Computed values

Formula & Space group & Method & Calculated band gap [eV] \\
\hline
ordered Cd$_{0.4}$Hg$_{0.6}$S$_{0.6}$Se$_{0.4}$ & #160 & HSEsol & 0.45 \\